Calculated properties

[TASK] O vacancy near the polar 4H-SiC/SiO2 interfaces (model 3), 5.3 Å into the a-SiO2 from interface 1, (0001) Si face of 4H-SiC in contact with SiO2, bonded to 2 Si (remark: one site in one model; not converged with the cell's size; the same calculation in HSE06 missed its lab check): effective correlation energy U_eff at charge state +1 = -1.81 eV
[optB88-vdW//rev-vdW-DF2] reaction Cu(cyclo[CH2CH2CHCHCH2CHCHCH])(hfac)* → Cu(hfac)* + cyclo[CH2CH2CHCHCH2CHCHCH]* on Al/Cu-terminated θ-CuAl2(101), hfac: hexafluoroacetylacetonate (remark: the same calculation in rev-vdW-DF2 missed its lab check; a bond is so stretched that an adsorbate may be little more than its pieces): transition-state energy relative to the adsorbed reactant = 0.29 eV
[transition-state theory on r²SCAN+rVV10] (101) surface of α-cristobalite SiO2 with 4.9 Q³ silanols per nm², reaction Ta-O-H* + ZnEt2 → Ta-O-ZnEt* + C2H6 (next cycle's ligand exchange; following O-H* + TaCl5 → O-TaCl4* + HCl and then O-TaCl4* + H2O → O-TaCl3(OH)* + HCl and then O-TaCl3(OH)* + H2O → O-TaCl2(OH)2* + HCl and then O-TaCl2(OH)2* + H2O → O-TaCl(OH)3* + HCl and then O-TaCl(OH)3* + H2O → O-Ta(OH)4* + HCl; the grafted Ta is bonded to one O and one OH of the surface), slab area 1.63 nm² per cell (remark: this method missed its lab check on barriers): lg(r/s⁻¹) per vacant site for reaction from the gas phase at 400 °C and 1 Torr = 4.2, log10(k/s⁻¹) from the adsorbed state at 100 °C = 10.2, log10(k/s⁻¹) from the adsorbed state at 200 °C = 10.6, log10(k/s⁻¹) from the adsorbed state at 300 °C = 10.9, log10(k/s⁻¹) from the adsorbed state at 400 °C = 11.1
[HSE06 hybrid DFT] monoclinic HfO2, iridium interstitial (Ir_i), charge +2, spin 1/2, about Ci symmetry, nucleus: O with 4 Hf at 2.19 to 2.28 Å, 2.64 Å from the atom with the most spin, mean of 2 alike (remark: the sign means little, as η is near 1): ¹⁷O quadrupole coupling constant = -1.68 MHz, η = 0.93
[r²SCAN+rVV10] lone P ad-atom on Pt(111) (remark: the program warned about an electronic state): shortest adatom–Pt bond length at the global-minimum site = 2.25 Å, vertical distance above the outermost atom of the clean surface, at the minimum-energy site = 1.62 Å, Bader charge at the lowest-energy site = 0.49 e, adatom spin moment magnitude (Hirshfeld) at the preferred adsorption site = 0.00 μB, energy in the hcp hollow less that in the fcc hollow = 0.072 eV
[HSE06-D3(BJ)//r²SCAN+rVV10] fluorinated monoclinic ZrO2(-111), with 18.0 F per nm², ligand transfer F* + SiCl4 → Cl* + SiFCl3, which hands Cl to a top Zr atom (originally bonded to 5 F and 3 O; already with 1 Cl in place of as many F), 1.33 nm² cell (remark: r2SCAN+rVV10 missed its lab check on barriers; a higher saddle may lie on the way; the starting surface has a lower form; the surface is metastable, as it has a lower form): Ea from the adsorbed state = 1.19 eV, transition-state energy vs. reactants at infinite separation = 0.59 eV, reverse barrier from the adsorbed products = 0.58 eV
[rev-vdW-DF2] Au_5/1T-PtSe2 (monolayer), unreacted with the surface (remark: the same calculation in r2SCAN+rVV10 missed its lab check; the flat form isn't level): E_upright/heaped − E_flat = -0.02 eV
[r²SCAN on r²SCAN+rVV10 geometries] a-SiOCN (11 at.% H, Si40O40N18C10H14 supercell), reaction Si-C + H2S → Si-SH + H-C of one molecule with one Si-C bond, mean of representative bonds, n = 3 (remark: barely checked against measurements; the glass is a bond-switching model; probably about 0.2 eV too low, to judge by coupled cluster on molecules; many such bonds gave no path): energy of the activated complex relative to the free gas and the bare glass = 2.82 eV, transition-state energy above the molecule's lowest state beside the bond = 2.69 eV
[HSE06 on r²SCAN geometries] amorphous InGaZnO_x (In/Ga/Zn molar ratio 1/1/4), Ga atom (neighbours O at 1.82, 1.84 and 1.88 Å; nearest metal Zn at 2.64 Å; 2.6 Å from the defect) with the most spin in its sphere at an O vacancy holding one H (charge 0; as H on metal; the missing O was bonded to 2 Ga and 2 Zn; nearest metals Ga at 1.8 Å, Zn at 1.8 Å, Zn at 2.5 Å, Ga at 2.6 Å and Zn at 3.3 Å) (remark: not checked against measurements; a learned potential made the glass; it may ionize in a larger cell; this method's Ga and In couplings were 30 to 70% too small in two measured radicals; the isotropic part lacks core polarization; this form is never the stable one in HSE06): isotropic average Tr(A)/3 of the ⁶⁹Ga hyperfine tensor = 1528 MHz, principal hyperfine parameter Aii(⁶⁹Ga), smallest by absolute value = 1458 MHz, ⁶⁹Ga HFC tensor principal value of intermediate magnitude = 1462 MHz, largest-magnitude principal value of the ⁶⁹Ga hyperfine tensor = 1665 MHz
[r2SCAN meta-GGA] gallium vacancy near the interface of SiO2 with the two polar faces of GaN, in GaN, 3.9 Å from interface 2 (GaN (000-1), N face, against SiO2), 4 N neighbours (remark: one site in one model; not converged with the cell's size; an unsure charge correction; the same calculation in HSE06 missed its lab check): -2/-3 trap level above the GaN valence band edge = 1.62 eV
[binary-encounter-Bethe (BEB) theory on G0W0 levels//ωB97X-D3(BJ)] gaseous InCl3(NMe3), name: trichloro(trimethylamine)indium (remark: not checked against measurements): total electron impact ionisation cross-section at 12 eV = 0.523 Å², total electron impact ionisation cross-section at 15 eV = 3.42 Å², total electron impact ionisation cross-section at 20 eV = 9.02 Å², total electron impact ionisation cross-section at 30 eV = 17.0 Å², total electron impact ionisation cross-section at 50 eV = 23.6 Å², total electron impact ionisation cross-section at 70 eV = 24.9 Å²
[r2SCAN meta-GGA] Ga-Zn-O in the amorphous phase (Ga:Zn at. ratio 1:1), 12 O atoms (those within 4 Å of the defect) at an O vacancy holding one H (charge +1; as H on metal; the missing O was bonded to 2 Ga and 1 Zn; nearest metals Ga at 1.8 Å, Zn at 2.0 Å, Ga at 2.8 Å, Ga at 3.5 Å and Ga at 3.6 Å) (remark: not checked against measurements; a learned potential made the glass; without the cell's charged background, about 0.2 eV higher per unit of positive charge): mean O 1s binding energy shift in the initial-state approximation, relative to the same atoms without the defect = 0.13 eV
[PBEsol on HSE06 geometries] rutile SnO2, aluminum–antimony defect pair (AlSn–SbSn), charge +1, spin 1/2, about C1 symmetry, nucleus: Sn with 6 O at 2.03 to 2.22 Å, 2.22 Å from the atom with the most spin, the lower in isotropic coupling's size of 2 such (remark: the isotropic part lacks core polarization): isotropic ¹¹⁹Sn hyperfine coupling constant A_iso = 138 MHz, anisotropic ¹¹⁹Sn hyperfine coupling constant b (A∥ = a + 2b) = 4.28 MHz
[ωB97M-V//ωB97X-D3(BJ)] the gas-phase protolysis W(OH)2Cl4 + H2O → W(OH)3Cl3 + HCl (remark: this method missed its lab check on activation energies): activation enthalpy at 298 K relative to the separated reactants on the singlet surface = 60.8 kJ mol⁻¹
[CCSD(T)//ωB97X-D3(BJ)] exchange reaction BBr3(g) + AlI3(g) → BBr2I(g) + AlBrI2(g) (remark: not checked against measurements; its basis overbinds saddles with such heavy atoms, so the barrier is probably too low): TS enthalpy at 298 K relative to separated reactants (singlet pathway, step 2 of 2) = -17.5 kJ mol⁻¹
[r²SCAN+rVV10] wurtzite ZnO:Ga with 12.5% cation-site substitution and 6.25% of cation sites vacant for charge compensation, single-domain, fully relaxed Zn39Ga6O48 supercell, one special quasi-random structure: clamped-ion piezoelectric coefficient e33 = -0.59 C/m2, internal-relaxation part of the piezoelectric stress coefficient e33 = 1.98 C/m2, clamped-ion elastic stiffness C33 = 306 GPa
[HSE06 on r²SCAN geometries] amorphous InGaZnO_x (In/Ga/Zn molar ratio 1/1/2), O atom (bonded to 1 In, 2 Ga and 1 Zn; 3.10 Å from the defect) at interstitial H (charge -1; as H on metal; nearest metals Zn at 1.6 Å, Ga at 1.7 Å, Ga at 3.5 Å, In at 3.5 Å and In at 3.6 Å) (remark: such values missed their lab check; a learned potential made the glass; usually not the lowest form at this charge): ¹⁷O NMR quadrupolar coupling parameter C_Q = 3.88 MHz
[r²SCAN ΔSCF on r²SCAN+rVV10 geometries] pristine (010) facet of Pnma NiSi (smallest lattice constant b), S atom (in C4H9S; bonded to C, and to 2 Si of the surface) of reacted BuSH (split into C4H9S (on Si) and H (on Si)), adsorbed at an areal density of 0.89/nm² (remark: not checked against measurements; the thin slab distorts; the surface is metastable, as it has a lower form; other products may be lower): core-level S 2p3/2 binding-energy shift (relative to S bonded to H and C in gaseous BuSH, after adding the adsorbate-free surface's work function) = -1.56 eV, initial-state part of the S 2p3/2 shift (relative to S bonded to H and C in gaseous BuSH, after adding the adsorbate-free surface's work function) = 1.86 eV, final-state (screening) part of the S 2p3/2 shift (relative to S bonded to H and C in gaseous BuSH, after adding the adsorbate-free surface's work function) = -3.42 eV
[r²SCAN+rVV10 with HSE06 band edges] wurtzite CdSe (space group P6_3mc, No. 186), substitutional bismuth impurity at the selenium site (BiSe) (remark: this method missed its lab check): lowest stable charge state q = -1 e
[ωB97M-V/SMD//B3LYP-D4] cleavage of the Si–Si bond in the Si cluster model SiF3-SiH2OH by HF in water, associative pathway, 3 additional explicit waters, etchant concentration 1 mol/L (remark: this method missed its lab check): electronic complexation energy (reactant complex minus separated reactants) = -29.8 kJ mol⁻¹, electronic energy of the first transition state relative to the separated reactants (Si-F forms, Si-O forms and H transfer) = -3.8 kJ/mol, electronic energy of the intermediate adduct with respect to the isolated reactants = -41.7 kJ mol⁻¹, second-TS electronic energy referenced to the separated reactants, Si-Si breaks with 3 H transferred = 15.4 kJ mol⁻¹, electronic energy of the product complex relative to the isolated reactants = -180.7 kJ mol⁻¹
[r²SCAN-D4//ωB97X-D3(BJ)] exit-channel complex of the gas-phase Sn(CH3)4 + AlCl3 → Sn(CH3)3Cl + Al(CH3)Cl2 ligand exchange, multiplicity = 1 (remark: not checked against measurements): H_rel (298 K, separated reactants as zero) = -68.8 kJ mol⁻¹
[HSE06 hybrid DFT] Si_Al near the a-Al2O3/a-SiO2 interface, at a depth of 1.0 Å in amorphous Al2O3 from interface 2, 4-fold coordinated by O (remark: one site in one model): net spin moment of the cell at charge 0 = 1 μB, nearest-neighbor distance of the Si atom, to O, charge state 0 = 1.664 Å, IAO atomic charge of Si for the defect in charge state 0 = 1.51 e, maximum Hirshfeld spin moment on a single atom (Si), charge state 0 = 0.31 μB
[RPBE//rev-vdW-DF2] surface reaction SiH2I2* → SiH2I* + I* on silicon-terminated C54-TiSi2(111) precovered with 5.9 iodine atoms/nm², cell cross-section 1.36 nm^2 (remark: the layer has a lower arrangement that the search missed; the surface itself rearranges; the clean surface was searched harder than the layer; it binds differently on the clean surface): transition-state destabilisation relative to the clean surface, both energies referenced to the gas (positive = less stable) = 2.03 eV
[DFT (PBEsol)] a-InGaZnO4 (6.9 OH/nm²), band of the bend of OH bonded to Ga and In (one mode per cell) at the reacting site after the step O-H* + O-SiMe2(NMe2)* → (O)2SiMe2* + HNMe2 (earlier: SiMe2(NMe2)2 binds at O-H and loses NMe2 as HNMe2), supercell cross-section 1.2 nm² (remark: not checked against measurements; one small patch, and a learned potential made the glass; the product may have lower forms; rough, from few k-points): infrared band strength per cell, summed over the two in-plane axes = 53 km/mol
[HSE06 on r²SCAN geometries] amorphous InGaZnO_x (In/Ga/Zn molar ratio 1/3/6), Ga atom (neighbours O at 1.81, 1.83, 1.86 and 1.94 Å; nearest metal Zn at 3.17 Å; 5.26 Å from the defect) at an O vacancy holding one H (charge 0; as H on metal; the missing O was bonded to 1 Ga and 3 Zn; nearest metals Zn at 1.8 Å, Zn at 2.0 Å, Ga at 2.2 Å, Zn at 2.5 Å and Zn at 3.2 Å) (remark: not checked against measurements; a learned potential made the glass; this method's Ga and In couplings were 30 to 70% too small in two measured radicals; the isotropic part lacks core polarization; this form is never the stable one in HSE06): isotropic average Tr(A)/3 of the ⁶⁹Ga hyperfine tensor = 140 MHz, principal hyperfine parameter Aii(⁶⁹Ga), smallest by absolute value = 132 MHz, ⁶⁹Ga HFC tensor principal value of intermediate magnitude = 132 MHz, largest-magnitude principal value of the ⁶⁹Ga hyperfine tensor = 155 MHz
[transition-state theory with Eckart tunneling on PW6B95-D3(BJ)//ωB97X-D3(BJ)] gas-phase reaction of Ir(acac)(cod) with SiH2Cl2 to give Ir(SiH2Cl)(acac)(cod)Cl, acac: acetylacetonate, cod: 1,5-cyclooctadiene (remark: the same calculation in ωB97M-V missed its lab check on rates; may be far slower at low pressure): log10 k at 100 °C (high-pressure limit, k in cm³ molecule⁻¹ s⁻¹) = -21.1, log10 k at 200 °C (high-pressure limit, k in cm³ molecule⁻¹ s⁻¹) = -20.0, log10 k at 300 °C (high-pressure limit, k in cm³ molecule⁻¹ s⁻¹) = -19.3, log10 k at 400 °C (high-pressure limit, k in cm³ molecule⁻¹ s⁻¹) = -18.8
[r2SCAN meta-GGA] InP, magnesium–silicon defect pair (MgIn–SiIn), charge state 0: net Bader charge of one phosphorus atom located 1.3 Å from the centre of the defect = -1.23 e, mean QTAIM charge q(P) of 2 atoms 3.1 Å from the centre of the defect = -1.02 e, mean QTAIM charge q(P) of 2 atoms 3.3 Å from the centre of the defect = -1.05 e, mean QTAIM charge q(In) of 4 atoms 3.5 Å from the centre of the defect = 0.82 e, net Bader charge of one phosphorus atom located 4.2 Å from the centre of the defect = -1.03 e, net Bader charge of one phosphorus atom located 4.4 Å from the centre of the defect = -1.05 e
[harmonic transition-state theory on rev-vdW-DF2] reaction of adsorbed Al(N(CH3)2)3 with adsorbed CuCl to Al(N(CH3)2)3Cl* + Cu* on η2 phase CuAl(001), Al/Cu-terminated, axes b < c < a (remark: this method missed its lab check on barriers): base-10 logarithm of the per-site forward rate constant in s⁻¹ at 200 °C and unit coverages = 0.7, base-10 logarithm of the per-site forward rate constant in s⁻¹ at 300 °C and unit coverages = 2.7, base-10 logarithm of the per-site forward rate constant in s⁻¹ at 400 °C and unit coverages = 4.0, log10 of the backward rate constant in site⁻¹ s⁻¹ at 300 °C and unit coverages = 5.2
[HSE06 hybrid DFT] CdMg3Te4 (space group P-43m, No. 215), substitutional silicon impurity at the magnesium site (SiMg), atomically ordered alloy: minimum Si–Te interatomic distance in charge state +2 = 2.55 Å, Δr(Si) from the lattice site, q = +2 = 0.02 Å
[r²SCAN+rVV10] (0001)-oriented wurtzite Al0.67Sc0.33N sandwiched between bottom Mo(110) and top W(110) in short circuit, 8 cation planes thick, ordered alloy with zigzag chains of the rarer cation, bcc Mo and bcc W strained to fit the film, abrupt single-domain model, polarized away from the top interface (remark: not checked against measurements): out-of-plane zero-field polarization of the structure at the film center, relative to the layered hexagonal phase = 109.0 μC/cm², displacement field D in the middle of the film = 110.3 μC/cm², mid-film ε⊥ (vs. bulk clamped to the film's in-plane lattice) = 0.3 %, bulk value of the average out-of-plane cation–anion polar shift = 0.50 Å
[harmonic transition-state theory on r²SCAN+rVV10//rev-vdW-DF2] reaction MoCp2Cl2* → Mo(cyclo[CCHCHCHCH])CpCl2* + H* on Mo(110) precovered with 6.8 Cl per nm², cell cross-section 1.75 nm^2 (remark: the same calculation in rev-vdW-DF2 missed its lab check on clean surfaces' barriers; any barrier to entering the layer is left out; may be too fast, as any rise to the separated fragments isn't counted): base-10 logarithm of the reaction probability per incident gas molecule at 300 °C, if not blocked by the layer = 0.0
[PBEsol on rescaled r²SCAN geometries] WC (space group P-6m2, No. 187), isolated [2-1-10] wire in vacuum, 1.86 nm in diameter,, 76 atoms per unit cell, composition W38C38 (remark: not checked against measurements): energy per atom relative to the bulk crystal at 0 K = 0.633 eV/atom, energy relative to bulk, normalised to the nominal surface area (T = 0 K) = 4.56 J m-2